First-principles data

With HSE06, we obtain for P(S) in MgS (magnesium sulfide) (F4̄3m) a transition level above valence band (+3/+1) of 0.88 eV, a transition level below conduction band (+3/+1) of 3.65 eV, a transition level above valence band (+1/0) of 1.34 eV, a transition level below conduction band (+1/0) of 3.18 eV, a transition level above valence band (0/-1) of 2.10 eV and a transition level below conduction band (0/-1) of 2.42 eV.
With r2SCAN+rVV10 with HSE06 band edges, we obtain for As(S) in InGeS₃ (P3̄1m) a transition level above valence band (+3/+2) of 0.35 eV, a transition level below conduction band (+3/+2) of 1.56 eV, a transition level above valence band (+2/+1) of 0.59 eV, a transition level below conduction band (+2/+1) of 1.32 eV, a transition level above valence band (+1/0) of 0.99 eV and a transition level below conduction band (+1/0) of 0.92 eV.
With DD-RSH-CAM, we obtain for interstitial Pb in PbTeO3 (P41) a transition level above valence band (-1/-2) of 3.97 eV and a transition level below conduction band (-1/-2) of 0.62 eV.
With HSE06, we obtain for the C(As)-Hᵢ complex in zinc blende AlAs a transition level above valence band (0/-2) of 1.65 eV and a transition level below conduction band (0/-2) of 0.44 eV.